Task: estimate the r2SCAN meta-GGA result for a neutral vacancy on the O sublattice in RbMgBO3 (P2_13, #198) (24-atom cell).
Answer: onset of strong absorption (10 per μm) 3.393 eV, reflectance at 589 nm 6.697 %, refractive index at 589 nm 1.698, extinction coefficient at 589 nm 0.000, refractive index at 193 nm 1.772 and extinction coefficient at 193 nm 0.217

Task: estimate the GGA-PBEsol result for CdHgMg3Se5 (Cm, #8).
Answer: onset of strong absorption (10 per μm) 2.542 eV, reflectance at 589 nm 22.28 %, refractive index at 589 nm 2.764, refractive index at 193 nm 2.126 and extinction coefficient at 193 nm 1.672